orthorhombic ZnSr2Li (Amm2, no. 38), (015) face
functional: DFT (r2SCAN)
specific surface energy: 0.43 J/m²